DFT results

MGGAC run on Ba2MgGa4Al3 (C222, No. 21) finished: density of states within about 0.4 eV of the Fermi energy = 0.273 states/eV per atom
AM05 run on ordered Sr0.75Ca0.25Zn (P4/mmm, No. 123), lanthanum substituting for calcium, 1/4 substitution finished: density of states within about 0.4 eV of the Fermi energy = 0.629 states/eV per atom
r2SCAN run on IrPt2Ni9 (P4/mmm, No. 123), gold substituting for iridium, 1/4 substitution finished: density of states within about 0.4 eV of the Fermi energy = 1.117 states/eV per atom, spin polarisation of the electronic states near the Fermi level = -66.49 %, max. atomic spin moment m_s = 0.992 μ_B
SOGGA11 run on TiMoSe3Te (P3m1, No. 156) finished: density of states within about 0.4 eV of the Fermi energy = 0.358 states/eV per atom
r²SCAN+D3(BJ) run on ordered TaWS3.5Te0.5 (P1, No. 1) finished: density of states within about 0.4 eV of the Fermi energy = 0.428 states/eV per atom
PBEsol run on Pt2In3 (P-3m1, No. 164) finished: density of states within about 0.4 eV of the Fermi energy = 0.253 states/eV per atom
HSE06 run on 2H-Ag, substitutional sodium, 1/36 substitution finished: density of states within about 0.4 eV of the Fermi energy = 0.236 states/eV per atom
HSE06 run on Cu5Al11 (P4mm, No. 99), cadmium substituting for aluminum (site 7 of 7), x_Cd = 9.09% finished: density of states within about 0.4 eV of the Fermi energy = 0.285 states/eV per atom
v2-sregTM run on NbPt3 (P21/m, No. 11), manganese substituting for platinum (site 1 of 4), x_Mn = 8.33% finished: density of states within about 0.4 eV of the Fermi energy = 0.539 states/eV per atom, spin polarisation of the electronic states near the Fermi level = -14.74 %, net spin magnetization integrated over the cell = 3.279 μ_B, max. atomic spin moment m_s = 3.459 μ_B
SOGGA11 run on Fe5Al8 (I-43m), Co substituting for Fe (12-fold site), 1 in 10 finished: density of states within about 0.4 eV of the Fermi energy = 0.625 states/eV per atom, spin polarisation of the electronic states near the Fermi level = -47.54 %, net spin magnetization integrated over the cell = 13.08 μ_B, max. atomic spin moment m_s = 1.738 μ_B
LAK run on MoCr4Pt (F-43m, No. 216), tungsten substituting for chromium, 1/16 substitution finished: density of states within about 0.4 eV of the Fermi energy = 0.865 states/eV per atom
HSE06 run on Ba2Bi (I4/mmm, No. 139) finished: density of states within about 0.4 eV of the Fermi energy = 0.437 states/eV per atom